Calculated properties

Crystal, Symmetry, Case, Method, Remark, Result
Si4O5N2 layer on the (001) surface of silicon, -, "Si atom (bonded to 1 P at 2.29 Å and 3 Si at 2.32 to 2.34 Å; bonded to the added P; 2.3 Å into the Si from the interface) at a Si dangling bond (backed by three Si, a model of the Pb1 centre) with P in place of the Si (charge 0; 0.9 Å into the Si from the interface) in a stack", r2SCAN ΔSCF on HSE06 geometries, atoms' shifts narrowly missed their lab check; one small model of the interface; the frozen core made Si's shifts 12% too large in test molecules, core-level Si 2p binding-energy shift (relative to the mean line inside the Si without the defect) 0.03 eV
formation of the [Fe(C10H12N2O8)(H2O)]⁻ anion by H⁺ release from aqueous [Fe(C10H13N2O8)(H2O)], -, "ligand, in any protonation state: ethylenediaminetetraacetate", r2SCAN-D4/SMD//B3LYP-D4 with no outer waters and a literature proton hydration energy, the same calculation in ωB97M-V/SMD missed its lab check; the method's mean absolute error on like measurements is 4.0 log units, pKa at 25 °C -2.9
α-cristobalite SiO2(101) with single silanols (one OH per surface Si) at 4.9 per nm², -, "reaction O-Sb(NMe2)2* + H → O-Sb(NMe2)* + HNMe2 (ligand's removal by a hydrogen atom; following O-H* + Sb(NMe2)3 → O-Sb(NMe2)2* + HNMe2; the grafted Sb is bonded to one O of the surface), in-plane supercell area 1.63 nm²", rev-vdW-DF2//r2SCAN+rVV10, not checked against measurements, reaction energy (from the separated reactants to the separated products) -1.49 eV
"Mo(CO)5 + HBr → MoHBr(CO)5 (gas phase, oxidative addition)", -, -, ωB97X-D3(BJ), -, "transition-state entropy at 298 K and 1 bar (relative to the separated reactants, singlet path, step 2 of 2) -135.6 J/(mol K); zero-point contribution to the transition-state enthalpy (relative to the separated reactants, singlet path, step 2 of 2) -0.9 kJ/mol"
amorphous In-Ga-Zn-O (In:Ga:Zn = 2:1:2), -, "O atom (bonded to 2 In and 1 Zn; 3.12 Å from the defect) at an O vacancy with one H 3.5 Å away (charge -1; as H on metal; the missing O was bonded to 1 In, 1 Ga and 1 Zn; the metals nearest to the vacant site are Zn at 1.7 Å, In at 1.9 Å, In at 2.4 Å, Zn at 3.3 Å and In at 3.4 Å)", r²SCAN, "not checked against measurements; a learned potential made the glass; it may ionize in a larger cell; metals trap two of the electrons, and in HSE06 such forms are almost never as stable as charge +1; without the cell's charged background, about 0.2 eV higher per unit of positive charge; with the core hole its sign may differ", initial-state O 1s binding-energy shift (relative to its element's mean in the defect-free film) -0.67 eV; initial-state O 1s binding-energy shift (relative to the same atom without the defect) -0.03 eV
bixbyite In2O3, "Ia-3, #206", "Hf at the In position paired with Ga at the In position (Hf_In–Ga_In), q = +1, In sites with In–O = 2.18 Å (×6) and In–O = 2.13–2.23 Å (×6), respectively", r²SCAN, such values missed their lab check, "initial-state O 1s binding-energy shift from the perfect crystal (one atom 0.8 Å from the defect's centre) 0.34 eV; initial-state O 1s binding-energy shift from the perfect crystal (one atom 2.5 Å from the defect's centre, the 3rd highest in value of 3 sorts there) 0.26 eV; initial-state O 1s binding-energy shift from the perfect crystal (one atom 2.5 Å from the defect's centre, the 2nd highest in value of 3 sorts there) 0.40 eV; initial-state O 1s binding-energy shift from the perfect crystal (one atom 2.5 Å from the defect's centre, the highest in value of 3 sorts there) 0.50 eV; initial-state O 1s binding-energy shift from the perfect crystal (one atom 2.6 Å from the defect's centre) 0.24 eV; initial-state O 1s binding-energy shift from the perfect crystal (one atom 2.9 Å from the defect's centre) 0.30 eV"
the gas-phase insertion CoCl2 + SiCl2 → Co(SiCl3)Cl, -, -, CCSD(T)//ωB97X-D3(BJ), the same calculation in ωB97M-V missed its lab check on transition metals' reaction enthalpies; a ground state's spin is unsure, reaction enthalpy at 298 K -94.8 kJ/mol
amorphous In-Ga-Zn-O (In:Ga:Zn = 4:1:1), -, "O atom (neighbours Zn at 1.91 Å (which has 4 O), In at 2.07 Å (5 O), In at 2.15 Å (4 O); 3.46 Å from the defect) at an O vacancy (charge 0; the missing O was bonded to 3 In and 1 Zn; nearest metals In at 1.9 Å, In at 2.2 Å, Zn at 2.5 Å, In at 2.6 Å and Ga at 3.2 Å)", LAK on r2SCAN geometries, such values missed their lab check; a learned potential made the glass, quadrupole coupling C_Q of ¹⁷O 4.45 MHz; field-gradient asymmetry η 0.31
m-HfO2, -, "H interstitial paired with an O vacancy (H_i–V_O), O site with 3 Hf ligands, mean bond length 2.08 Å, net spin moment 1 μB when the charge is +2 and 0 μB when it is +1, metastable geometry at charge +1", HISS, one charge is never the lowest (negative U); the pair isn't bound at some charges; this method missed its lab check, transition level above valence band (+2/+1) 4.62 eV; transition level below conduction band (+2/+1) 1.95 eV
reaction Al(Me-amd)(C2H5)* → Al(Me-amd)* + C2H5* on Al-terminated NiAl(100), -, "Me-amd: N,N'-dimethylacetamidinate", harmonic transition-state theory on RPBE//rev-vdW-DF2, "the barrier may be too low, as DFT didn't follow the whole path", "log10 of the forward rate constant in s⁻¹ (200 °C) -1.6; log10 of the forward rate constant in s⁻¹ (300 °C) 0.8; log10 of the forward rate constant in s⁻¹ (400 °C) 2.5; log10 of the backward rate constant in s⁻¹ (300 °C, per site at unit coverages) 2.1"
In2O3 (Ia-3) with I on 2.08% of the O sites (9.5×10²⁰ cm⁻³), -, "periodic array of neutral dopants, at the undoped r2SCAN lattice, no spin-orbit coupling", r²SCAN, not checked against measurements, number of free electrons per dopant 1
baddeleyite (ZrO2), -, "Mo at the Zr position (Mo_Zr), charge -1, spin 3/2, about C1 symmetry, nucleus: O with 2 Zr at 2.04 to 2.08 Å and 1 Mo at 2.06 Å, 2.06 Å from the atom with the most spin", HSE06, "the sign means little, as η is near 1", quadrupole coupling eQVzz/h of ¹⁷O -1.39 MHz; field-gradient asymmetry η 0.93
bilayer of GaSe-type GaInS2 (S-Ga-In-S from the bottom) on GaSe-type GaInS2 (S-In-Ga-S from the bottom) sliding from AbbA BccB to AbbA CaaC stacking, -, "site order: bottom to top, uppercase = anion", rev-vdW-DF2, not checked against measurements; this method probably binds layers somewhat too strongly, interlayer binding energy 15.67 meV/Å²; sliding barrier 17.10 meV per unit cell; sliding barrier per area 1.416 meV/Å²
bare TiN(100), -, "surface Ti atom (bonded to 5 N, and to Ga of the adsorbate; level with the adsorbate-free surface's top heavy atom) beside the adsorbed product of the step GaMe3 → GaMe2* + Me*, coverage 0.86 per nm²", PBEsol ΔSCF on r2SCAN+rVV10 geometries, "its lab check passed, but had no case like this; the program warned about the relaxation's electronic state; its calibration, in a metal, may not carry over; the product may have lower forms", "core-level Ti 2p3/2 binding energy (from the Fermi level, calibrated to one measured line) 454.69 eV"
IrSi, "Pnma, #62", Ta interstitial (Ta_i), optB86b-vdW on r2SCAN geometries, not checked against measurements; it pushes an atom of Ir off its site, solution energy (against bulk Ta) 1.98 eV
bare β-Ga2O3(010), -, "F atom (in F4Mo; bonded to Mo, and to Ga of the surface; F-Mo 2.15 Å, F-surface Ga 1.87 Å) of reacted MoF6 (split into F4Mo (on Ga and O) and 2 × F (on Ga)), coverage 0.73 per nm²", r2SCAN on r2SCAN+rVV10 geometries, "the surface is metastable, as it has a lower form; other products may be lower", "Bader charge of F (ground state) -0.70 e; Bader charge of F (with the core hole, counting its charge) 0.00 e; adsorbate's gain of Bader electrons with the core hole (which overstates the charge transfer) 0.34"
CuCl2(001), -, "ligand transfer Cl* + Sn(acac)2 → acac* + SnCl(acac), which hands acac to a top Cu atom (originally bonded to 4 Cl), 1.67 nm² cell", r2SCAN+rVV10, a lower magnetic state may exist; its electronic state is in doubt; the product has a lower form, length of the new O-Cu bond in the product 1.96 Å
RhCl(PF3)2* + Al* -> Rh(PF3)2* + AlCl* on Rh (100), -, -, rev-vdW-DF2, "the barrier may be far too high, as the path may not begin at the reactant's lowest pose", Rh-Cl distance in the transition state (breaking bond) 3.50 Å; Cl-Al distance in the transition state (forming bond) 2.71 Å; magnitude of the transition state's imaginary frequency (rigid slab) 117 cm-1; net Bader charge on the adsorbate in the transition state 0.82 e; zero-point correction to the forward barrier 0.00 eV
amorphous In-Ga-Zn-O (In:Ga:Zn = 1:3:2), -, metal with a share of the trapped electrons at an O vacancy (charge 0), LAK on r2SCAN geometries, "such values missed their lab check, which had only other elements; a learned potential made the glass; some sites include a lasting rearrangement of the glass", size of the quadrupole coupling C_Q of ¹¹⁵In (mean over 15 sites where that is In) 291 MHz; size of the quadrupole coupling C_Q of ¹¹⁵In (lowest of 15 sites where that is In) 172 MHz; size of the quadrupole coupling C_Q of ¹¹⁵In (highest of 15 sites where that is In) 422 MHz; scatter (1σ) of the size of the quadrupole coupling C_Q of ¹¹⁵In (over 15 sites where that is In) 72 MHz; size of the quadrupole coupling C_Q of ¹¹⁵In (mean over the 6 sites where it's bonded to 3 O) 325 MHz; size of the quadrupole coupling C_Q of ¹¹⁵In (mean over the 7 sites where it's bonded to 4 O) 264 MHz
polar orthorhombic (Pca21) ZrO2 with Sc on 6.25% of the cation sites and W on 3.12% of the cation sites, -, "stress-free, one quasi-random Zr29Sc2WO64 cell", HSE06, not checked against measurements, lattice constant a 5.267 Å; lattice constant b 5.046 Å; lattice constant c 5.077 Å
IrO2, "P4_2/mnm, #136", "Rh diffusion via vacancies, substituting for Ir, as a complex with a vacant Ir site", RPBE on r2SCAN geometries, not checked against measurements; activation energies built on it missed their lab check, migration barrier (along [1-10]) 3.91 eV; upper bound on the migration barrier (within the (001) plane) 4.05 eV; upper bound on the migration barrier (in all three dimensions) 4.15 eV; top of the highest hop in which the guest moves (above the lowest guest-vacancy pair) 3.55 eV
porous organosilicate glass (SiCOH) with two methyl groups to three Si (modelled as Si27C18O45H54), -, "reaction Si-O + CH3OH → Si-OCH3 + H-O of one molecule with one Si-O bond, at one 1.61 Å bond picked as typical, with the attacked Si bonded to 4 O, and the leaving O to 2 Si at an angle of 143° to the bond, at the transition state", r2SCAN+rVV10, the glass is a bond-switching model; the highest of 2 saddles, distance from the attacked Si to the leaving O 2.05 Å; distance from the attacked Si to the molecule's O 1.70 Å; distance from the molecule's O to the transferred H 2.28 Å; distance from the leaving O to the transferred H 0.97 Å
"dimerized Ge(100) (2×1) with a monolayer of H, one on each dimer atom", -, "Cl atom (in ClFH; bonded to H and F) of reacted ClF3 (split into ClF (on H) and 2 × F (on Ge)), adsorbate coverage of 0.78 per nm²", r2SCAN on r2SCAN+rVV10 geometries, "other products may be lower; less sure, as electrons probably drifted into a level that the hole pulls down", "Bader charge of Cl (with the core hole, counting its charge) 0.41 e; adsorbate's gain of Bader electrons with the core hole (which overstates the charge transfer) 0.51"
GaN, -, "Sc at the Ga position paired with As at the N position (Sc_Ga–As_N), charge +2, spin 1, about Cs symmetry, nucleus: Sc with 4 N at 2.04 to 2.26 Å, 1 As at 2.52 Å and 3 Ga at 2.73 Å, part of the defect, 2.52 Å from the atom with the most spin", DD-PBE0 on HSE06 geometries, -, net spin on the atom (in its Voronoi cell) -0.003 electrons